* amorphous indium gallium oxide with an atomic In:Ga ratio of 2:1, In atom (neighbours O at 2.11, 2.12, 2.14 and 2.36 Å; H at 1.78 Å; nearest metal Ga at 3.04 Å; 1.78 Å from the defect) at interstitial H (charge -1; as H on metal; nearest metals In at 1.8 Å, In at 2.0 Å, Ga at 2.4 Å, Ga at 3.3 Å and Ga at 3.6 Å): r²SCAN ΔSCF (remark: not checked against measurements; a learned potential made the glass; usually not the lowest form at this charge; without the cell's charged background, about 0.2 eV higher per unit of positive charge) In 3d core-level binding energy shift relative to the In average in the defect-free film -0.03 eV
* amorphous phase of In-Ga-Zn-O with 2:1:2 cation stoichiometry, In atom (neighbours O at 2.08, 2.26, 2.27, 2.28 and 2.31 Å; H at 1.83 Å; nearest metal Ga at 3.22 Å; 1.83 Å from the defect) at interstitial H (charge -1; as H on metal; nearest metals In at 1.8 Å, In at 2.2 Å, Ga at 2.7 Å, Zn at 2.8 Å and Ga at 2.9 Å): LAK ΔSCF on r²SCAN geometries (remark: not checked against measurements; a learned potential made the glass; usually not the lowest form at this charge; without the cell's charged background, about 0.2 eV higher per unit of positive charge) In 3d core-level binding energy shift relative to the In average in the defect-free film -0.06 eV
* amorphous phase of In-Ga-Zn-O with 10:1:1 cation stoichiometry, In atom (with a share of the trapped electrons; neighbours O at 2.11, 2.15, 2.15 and 2.17 Å; nearest metal In at 2.99 Å; 1.99 Å from the defect) at an O vacancy holding one H (charge -1; as H on metal; the missing O was bonded to 4 In; nearest metals In at 2.0 Å, In at 2.0 Å, In at 2.5 Å, In at 2.5 Å and Zn at 3.4 Å): HSE06 ΔSCF on r²SCAN geometries (remark: not checked against measurements; a learned potential made the glass; it may ionize in a larger cell; metals trap two of the electrons, and in HSE06 such forms are almost never as stable as charge +1; without the cell's charged background, about 0.2 eV higher per unit of positive charge) In 3d core-level binding energy shift relative to the In average in the defect-free film -0.67 eV
* glassy In₂O₃, In atom (with a share of the trapped electrons; neighbours O at 2.16, 2.18, 2.21, 2.32 and 2.43 Å; nearest metal In at 2.83 Å; 2.75 Å from the defect) at interstitial H (charge -1; as a hydroxyl; nearest metals In at 2.5 Å, In at 2.6 Å, In at 2.8 Å, In at 2.8 Å and In at 3.0 Å): LAK ΔSCF on r²SCAN geometries (remark: not checked against measurements; a learned potential made the glass; it may ionize in a larger cell; metals trap two of the electrons, and in HSE06 such forms are almost never as stable as charge +1; includes a lasting rearrangement of the glass; without the cell's charged background, about 0.2 eV higher per unit of positive charge) In 3d core-level binding energy shift relative to the In average in the defect-free film -0.13 eV
* amorphous In-Ga-Zn oxide (In:Ga:Zn = 3:2:1), In atom (neighbours O at 2.13, 2.15, 2.16, 2.20 and 2.22 Å; H at 1.88 Å; nearest metal Ga at 3.08 Å; 1.88 Å from the defect) at an O vacancy holding two H (charge +2; as one H on metal and a hydroxyl; the missing O was bonded to 2 In and 1 Ga; nearest metals In at 2.0 Å, In at 2.1 Å, Ga at 2.8 Å, Ga at 3.0 Å and Ga at 3.4 Å): HSE06 ΔSCF on r²SCAN geometries (remark: not checked against measurements; a learned potential made the glass; without the cell's charged background, about 0.2 eV higher per unit of positive charge) In 3d core-level binding energy shift relative to the In average in the defect-free film -0.14 eV
* amorphous phase of In-Ga-Zn-O with 1:4:1 cation stoichiometry, In atom (with a share of the trapped electrons; neighbours O at 2.09, 2.14, 2.31 and 2.47 Å; nearest metal Ga at 2.91 Å; 2.96 Å from the defect) at interstitial H (charge -1; as a hydroxyl; nearest metals Ga at 2.4 Å, In at 2.4 Å, Ga at 2.5 Å, Zn at 2.6 Å and Ga at 2.7 Å): HSE06 ΔSCF on r²SCAN geometries (remark: not checked against measurements; a learned potential made the glass; metals trap two of the electrons, and in HSE06 such forms are almost never as stable as charge +1; without the cell's charged background, about 0.2 eV higher per unit of positive charge) In 3d core-level binding energy shift relative to the In average in the defect-free film -0.36 eV
* low-density a-InGaZnO₄ model with ρ = 5.24 g·cm⁻³, In atom (with a share of the trapped electrons; neighbours O at 2.10, 2.25, 2.26 and 2.30 Å; nearest metal In at 2.74 Å; 1.98 Å from the defect) at an O vacancy with one H 3.9 Å away (charge -1; as H on metal; the missing O was bonded to 2 In and 1 Ga; the metals nearest to the vacant site are In at 1.6 Å, In at 2.0 Å, In at 2.9 Å, In at 3.5 Å and Ga at 3.5 Å): LAK ΔSCF on r²SCAN geometries (remark: not checked against measurements; a learned potential made the glass; metals trap two of the electrons, and in HSE06 such forms are almost never as stable as charge +1; without the cell's charged background, about 0.2 eV higher per unit of positive charge) In 3d core-level binding energy shift relative to the In average in the defect-free film -0.11 eV
* amorphous In-Zn oxide (In:Zn = 1:3), metal atom (of those within 4 Å) whose 1s level changes most at interstitial H (charge +1): HSE06 ΔSCF on r²SCAN geometries (remark: not checked against measurements; a learned potential made the glass; without the cell's charged background, about 0.2 eV higher per unit of positive charge; some sites include a lasting rearrangement of the glass) average In 3d binding energy shift for 6 sites occupied by In, with respect to the In average in the defect-free film 0.19 eV, lowest shift in In 3d core-electron binding energy (ΔCEBE) among 6 indium sites, measured from the indium mean in the defect-free film -0.26 eV, highest indium 3d binding-energy shift among the 6 sites occupied by indium, with that element's mean in the defect-free film taken as zero 0.39 eV, mean In 3d core-level binding-energy shift over the 3 sites bonded to 5 O (relative to the In mean in the defect-free film) 0.22 eV, mean In 3d core-level binding-energy shift over the 3 sites bonded to 6 O (relative to the In mean in the defect-free film) 0.17 eV, average Zn 2p binding energy shift for 25 sites occupied by Zn, with respect to the Zn average in the defect-free film 0.25 eV
* amorphous phase of In-Ga-Zn-O with 5:1:3 cation stoichiometry, In atom (neighbours O at 2.01, 2.09, 2.13, 2.14 and 2.32 Å; nearest metal In at 3.13 Å; 2.61 Å from the defect) at interstitial H (charge +1; as a hydroxyl; nearest metals Zn at 2.6 Å, In at 2.6 Å, In at 2.7 Å, In at 2.7 Å and In at 2.8 Å): r²SCAN ΔSCF (remark: not checked against measurements; a learned potential made the glass; without the cell's charged background, about 0.2 eV higher per unit of positive charge) In 3d core-level binding energy shift relative to the In average in the defect-free film 0.20 eV
* a-SiO₂/a-InGaZnO₄ stack (model 2), In atom (bonded to 4 O at 2.07 to 2.25 Å and 1 N at 2.09 Å; bonded to the added N; 1.6 Å into the amorphous InGaZnO4 from the interface) at an O vacancy with 2 N in place of 2 O beside it (charge 0; 1.3 Å into the amorphous InGaZnO4 from the interface) in a stack: r²SCAN ΔSCF on HSE06 geometries (remark: atoms' shifts narrowly missed their lab check; one small model of the interface; includes a wider rearrangement of the stack; atoms move off their sites) In 3d CLS vs. mean BE inside defect-free a-InGaZnO₄ 0.24 eV
* amorphous indium gallium oxide with an atomic In:Ga ratio of 3:1, In atom (with a share of the trapped electrons; neighbours O at 2.07, 2.10, 2.11 and 2.54 Å; nearest metal Ga at 2.67 Å; 1.87 Å from the defect) at an O vacancy holding one H (charge -1; as H on metal; the missing O was bonded to 3 In and 1 Ga; nearest metals Ga at 1.7 Å, In at 1.9 Å, In at 2.4 Å, In at 2.5 Å and In at 3.6 Å): r²SCAN ΔSCF (remark: not checked against measurements; a learned potential made the glass; it may ionize in a larger cell; metals trap two of the electrons, and in HSE06 such forms are almost never as stable as charge +1; without the cell's charged background, about 0.2 eV higher per unit of positive charge) In 3d core-level binding energy shift relative to the In average in the defect-free film -0.42 eV
* amorphous phase of In-Ga-Zn-O with 2:1:3 cation stoichiometry, In atom (neighbours O at 2.08, 2.21, 2.24 and 2.27 Å; H at 1.79 Å; nearest metal In at 3.31 Å; 1.79 Å from the defect) at an O vacancy holding one H (charge +1; as H on metal; the missing O was bonded to 3 In and 1 Zn; nearest metals In at 2.0 Å, Zn at 2.3 Å, In at 2.4 Å, In at 2.5 Å and Zn at 2.8 Å): HSE06 ΔSCF on r²SCAN geometries (remark: not checked against measurements; a learned potential made the glass; without the cell's charged background, about 0.2 eV higher per unit of positive charge) In 3d core-level binding energy shift relative to the In average in the defect-free film 0.37 eV
* amorphous phase of In-Ga-Zn-O with 4:1:1 cation stoichiometry, In atom (with a share of the trapped electrons; neighbours O at 2.01, 2.16 and 2.19 Å; nearest metal In at 2.74 Å; 4.03 Å from the defect) at interstitial H (charge -1; as a hydroxyl; nearest metals In at 2.6 Å, In at 2.7 Å, In at 2.7 Å, In at 3.0 Å and In at 3.1 Å): HSE06 ΔSCF on r²SCAN geometries (remark: not checked against measurements; a learned potential made the glass; it may ionize in a larger cell; metals trap two of the electrons, and in HSE06 such forms are almost never as stable as charge +1; without the cell's charged background, about 0.2 eV higher per unit of positive charge) In 3d core-level binding energy shift relative to the In average in the defect-free film -0.71 eV
* amorphous indium zinc oxide with an atomic In:Zn ratio of 2:1, In atom (neighbours O at 2.04, 2.05, 2.10, 2.13 and 2.22 Å; nearest metal In at 3.12 Å), no defects, quench #8: LAK ΔSCF on r²SCAN geometries (remark: not checked against measurements; a learned potential made the glass) In 3d core-level binding energy shift relative to the In average in the defect-free film 0.33 eV
* amorphous In-Zn oxide (In:Zn = 1:1), In atom (neighbours O at 2.10, 2.12, 2.18, 2.21, 2.24 and 2.27 Å; nearest metal Zn at 3.14 Å; 3.05 Å from the defect) at interstitial H (charge +1; as a hydroxyl; nearest metals In at 2.6 Å, In at 2.7 Å, In at 2.8 Å, Zn at 3.0 Å and In at 3.1 Å): LAK ΔSCF on r²SCAN geometries (remark: not checked against measurements; a learned potential made the glass; without the cell's charged background, about 0.2 eV higher per unit of positive charge) In 3d core-level binding energy shift relative to the In average in the defect-free film 0.16 eV
* amorphous HfO2 on amorphous In2O3, In atom (bonded to 6 O at 2.09 to 2.21 Å; 3.2 Å from the defect's centre; 2.2 Å into the amorphous In2O3 from the interface) at an In vacancy with added 3 H (charge +2; 3.5 Å into the amorphous In2O3 from the interface) in a stack: r²SCAN ΔSCF on HSE06 geometries (remark: atoms' shifts narrowly missed their lab check; one small model of the interface; includes a wider rearrangement of the stack) In 3d core-level shift relative to the same atom in the defect-free structure 0.38 eV
* amorphous In-Ga-Zn oxide (In:Ga:Zn = 1:2:1), In atom (with a share of the trapped electrons; neighbours O at 2.16, 2.28 and 2.52 Å; nearest metal Ga at 3.02 Å; 2.48 Å from the defect) at interstitial H (charge -1; as a hydroxyl; nearest metals In at 2.5 Å, Zn at 2.6 Å, In at 2.7 Å, In at 2.7 Å and Zn at 2.8 Å): r²SCAN ΔSCF (remark: not checked against measurements; a learned potential made the glass; it may ionize in a larger cell; metals trap two of the electrons, and in HSE06 such forms are almost never as stable as charge +1; includes a lasting rearrangement of the glass; without the cell's charged background, about 0.2 eV higher per unit of positive charge) In 3d core-level binding energy shift relative to the In average in the defect-free film -0.51 eV
* non-crystalline Al₂O₃ layer over a non-crystalline InGaZn₄O₇ underlayer, In atom (bonded to 6 O at 2.04 to 2.25 Å; 2.6 Å from the defect's centre; 2.0 Å into the amorphous InGaZn4O7 from the interface) at interstitial H (charge +1; 2.1 Å into the amorphous InGaZn4O7 from the interface) in a stack: r²SCAN ΔSCF on HSE06 geometries (remark: atoms' shifts narrowly missed their lab check; one small model of the interface) In 3d core-level shift relative to the same atom in the defect-free structure 0.47 eV
* amorphous phase of In-Ga-Zn-O with 3:1:1 cation stoichiometry, metal atom (of those within 4 Å) whose 1s level changes most at an O vacancy (charge +2): LAK ΔSCF on r²SCAN geometries (remark: not checked against measurements; a learned potential made the glass; without the cell's charged background, about 0.2 eV higher per unit of positive charge; some sites aren't minima in HSE06; some sites include a lasting rearrangement of the glass) average In 3d binding energy shift for 23 sites occupied by In, with respect to the In average in the defect-free film 0.49 eV, lowest shift in In 3d core-electron binding energy (ΔCEBE) among 23 indium sites, measured from the indium mean in the defect-free film 0.04 eV, highest indium 3d binding-energy shift among the 23 sites occupied by indium, with that element's mean in the defect-free film taken as zero 0.97 eV, mean In 3d core-level binding-energy shift over the 8 sites bonded to 4 O (relative to the In mean in the defect-free film) 0.70 eV, mean In 3d core-level binding-energy shift over the 14 sites bonded to 5 O (relative to the In mean in the defect-free film) 0.34 eV
* amorphous phase of In-Ga-Zn-O with 2:3:1 cation stoichiometry, metal with a share of the trapped electrons at interstitial H (charge -1; with two electrons trapped on metals): LAK ΔSCF on r²SCAN geometries (remark: not checked against measurements; a learned potential made the glass; without the cell's charged background, about 0.2 eV higher per unit of positive charge; some sites may ionize in a larger cell; some sites aren't minima in HSE06; some sites include a lasting rearrangement of the glass; most sites are probably less stable than at charge +1) average In 3d binding energy shift for 33 sites occupied by In, with respect to the In average in the defect-free film -0.51 eV, lowest shift in In 3d core-electron binding energy (ΔCEBE) among 33 indium sites, measured from the indium mean in the defect-free film -1.37 eV, highest indium 3d binding-energy shift among the 33 sites occupied by indium, with that element's mean in the defect-free film taken as zero -0.01 eV, mean In 3d core-level binding-energy shift over the 7 sites bonded to 3 O (relative to the In mean in the defect-free film) -0.41 eV, mean In 3d core-level binding-energy shift over the 22 sites bonded to 4 O (relative to the In mean in the defect-free film) -0.54 eV, mean In 3d core-level binding-energy shift over the 4 sites bonded to 5 O (relative to the In mean in the defect-free film) -0.48 eV
* amorphous indium gallium oxide with an atomic In:Ga ratio of 1:1, metal with a share of the trapped electrons at an O vacancy (charge 0): HSE06 ΔSCF on r²SCAN geometries (remark: not checked against measurements; a learned potential made the glass; some sites may ionize in a larger cell; some sites aren't minima in HSE06; some sites include a lasting rearrangement of the glass) mean In 3d core-level binding-energy shift over the 7 sites bonded to 5 O (relative to the In mean in the defect-free film) -0.50 eV
* amorphous HfO2 on amorphous In3GaZn2O8, In atom (bonded to 5 O at 2.00 to 2.28 Å; 3.6 Å from the defect's centre; 2.9 Å into the amorphous In3GaZn2O8 from the interface) at N on O's site with added H (charge +5; spin moment 1 μB; 1.8 Å into the amorphous In3GaZn2O8 from the interface) in a stack: HSE06 ΔSCF (remark: atoms' shifts narrowly missed their lab check; one small model of the interface; the mean of any spin-split line; includes a wider rearrangement of the stack; atoms move off their sites) In 3d core-level shift relative to the same atom in the defect-free structure 1.12 eV